compound; symmetry; system; functional; remark; result; measured
Cr₃C₂ (trichromium dicarbide); Cmcm; -; r2SCAN; -; "a-axis length 2.815 angstrom; b-axis lattice constant 9.197 angstrom; length of lattice vector c 6.851 angstrom; density ρ 6.740 g/cm³; ⟨dNN⟩ 1.960 angstrom; average distance between Cr and its 4 nearest neighbours 2.021 angstrom"; Cr3C2 (orthorhombic, Pnma): density = 6.68 g/cm³ (X-ray density)
TiN (titanium(III) nitride); -; antimony at the titanium position, 1 in 27; r2SCAN; -; "a-axis length 4.261 angstrom; mean dopant–neighbour distance over the 6 closest atoms 2.128 angstrom; volume change per atom 1.505 %"; -
Cu3Au-type MnPt₃; -; bismuth at the manganese position, 1 in 8; PBEsol; -; "a-axis length 3.904 angstrom; mean dopant–neighbour distance over the 12 closest atoms 2.840 angstrom; volume change per atom 2.442 %"; -
LaNb2Fe9; C2/m; Hf substituting for Nb, 1 in 6; PBEsol; -; "a-axis length 8.395 angstrom; b-axis lattice constant 4.846 angstrom; length of lattice vector c 8.334 angstrom; mean dopant–neighbour distance over the 16 closest atoms 2.877 angstrom; volume change per atom 0.708 %"; -
Mn₂HfWO₈; Cmmm; fluorine at the oxygen position (next to 2 Mn and 1 W), 1 in 16; PBEsol; not the ground state; "a-axis length 6.555 angstrom; b-axis lattice constant 6.676 angstrom; length of lattice vector c 6.119 angstrom; mean dopant–neighbour distance over the 3 closest atoms 2.155 angstrom; volume change per atom -0.916 %"; -
Ca4GaP; P4/mmm; -; r2SCAN; -; "a-axis length 5.040 angstrom; length of lattice vector c 7.032 angstrom"; -
HfNb₃C₂N₂; Cm; -; r2SCAN; -; "a-axis length 12.02 angstrom; b-axis lattice constant 3.085 angstrom; length of lattice vector c 5.343 angstrom; density ρ 9.455 g/cm³; ⟨dNN⟩ 2.210 angstrom; β (conventional cell) 115.5 deg"; -
SrTaIr2Al; I-4m2; Zn substituting for Al, 1 in 5; r2SCAN; -; "a-axis length 4.230 angstrom; length of lattice vector c 11.22 angstrom; mean dopant–neighbour distance over the 4 closest atoms 2.638 angstrom; volume change per atom -0.242 %"; -
LaPtSn; P31m; indium at the tin position, 1 in 9; r2SCAN; -; "a-axis length 7.690 angstrom; length of lattice vector c 4.197 angstrom; mean dopant–neighbour distance over the 12 closest atoms 3.225 angstrom; volume change per atom -0.166 %"; -
RbKAlF5; Pmmm; Cl substituting for F (2-fold site), 1 in 20; HSE06; -; "a-axis length 3.990 angstrom; b-axis lattice constant 6.034 angstrom; length of lattice vector c 6.353 angstrom; mean dopant–neighbour distance over the 2 closest atoms 2.412 angstrom; volume change per atom 8.970 %"; -
TiTaAlN; P-6m2; -; r2SCAN; -; "a-axis length 2.987 angstrom; length of lattice vector c 13.91 angstrom; density ρ 8.342 g/cm³; ⟨dNN⟩ 2.287 angstrom; shortest nearest-neighbor distance 2.073 angstrom"; -
LiTiFePt; F-43m; -; PBEsol; -; "a-axis length 5.907 angstrom; density ρ 9.854 g/cm³; ⟨dNN⟩ 2.558 angstrom; shortest nearest-neighbor distance 2.558 angstrom"; -
IrRh8; I4/mmm; -; r2SCAN; -; "a-axis length 8.071 angstrom; length of lattice vector c 3.804 angstrom"; -
GaAl₅PAs₅; Pmm2; antimony at the phosphorus position, 1 in 4; r2SCAN; -; "a-axis length 4.010 angstrom; b-axis lattice constant 4.012 angstrom; length of lattice vector c 16.99 angstrom; mean dopant–neighbour distance over the 4 closest atoms 2.601 angstrom; volume change per atom 1.499 %"; -
pyrite-type plumbic oxide; -; sulfur at the oxygen position, 1 in 32; r2SCAN; -; "a-axis length 5.398 angstrom; mean dopant–neighbour distance over the 3 closest atoms 2.540 angstrom; volume change per atom 1.765 %"; -
La2PdCu3Al4; P-4m2; Si substituting for Al (site 1 of 3), 1 in 16; r2SCAN; -; "a-axis length 4.295 angstrom; length of lattice vector c 10.21 angstrom; mean dopant–neighbour distance over the 4 closest atoms 2.452 angstrom; volume change per atom -0.604 %"; -
La₃Mn₂Sb₃O₁₄; R-3m; bismuth at the manganese position (8-fold site), 1 in 4; r2SCAN; -; "a-axis length 7.607 angstrom; length of lattice vector c 18.05 angstrom; mean dopant–neighbour distance over the 2 closest atoms 2.266 angstrom; volume change per atom 2.658 %"; -
tetragonal strontium titanium trioxide; -; bismuth at the titanium position, 1 in 8; r2SCAN; -; "a-axis length 5.564 angstrom; length of lattice vector c 7.978 angstrom; mean dopant–neighbour distance over the 6 closest atoms 2.140 angstrom; volume change per atom 3.628 %"; -
half-Heusler TaCoSn; F-43m; Pb substituting for Sn, 1 in 8; r2SCAN; -; "a-axis length 5.933 angstrom; mean dopant–neighbour distance over the 4 closest atoms 2.599 angstrom; volume change per atom 0.565 %"; -
Ir₃Rh; P6₃/mmc; -; r2SCAN; -; "a-axis length 5.435 angstrom; length of lattice vector c 8.867 angstrom; density ρ 19.90 g/cm³; ⟨dNN⟩ 2.711 angstrom; shortest nearest-neighbor distance 2.704 angstrom"; -
cubic perovskite SrFeO3; Pm-3m; Ba substituting for Sr, 1 in 7; r2SCAN; -; "a-axis length 3.845 angstrom; mean dopant–neighbour distance over the 12 closest atoms 2.759 angstrom; volume change per atom 1.361 %"; -
Ba₂ZnO₃; C2/c; bismuth at the zinc position, 1 in 4; r2SCAN; -; "a-axis length 6.055 angstrom; b-axis lattice constant 11.55 angstrom; length of lattice vector c 12.73 angstrom; mean dopant–neighbour distance over the 4 closest atoms 2.323 angstrom; volume change per atom 6.274 %"; -
Sc₂Hf₂Ir₃; R-3m; silver at the iridium position (11-fold site), 1 in 21; r2SCAN; -; "a-axis length 4.545 angstrom; length of lattice vector c 22.47 angstrom; mean dopant–neighbour distance over the 11 closest atoms 2.960 angstrom; volume change per atom 0.771 %"; -
Sn₇Si₅; Pm; manganese at the silicon position (site 4 of 5), 1 in 10; r2SCAN; -; "a-axis length 7.483 angstrom; b-axis lattice constant 4.304 angstrom; length of lattice vector c 10.62 angstrom; mean dopant–neighbour distance over the 4 closest atoms 2.612 angstrom; volume change per atom 0.664 %"; -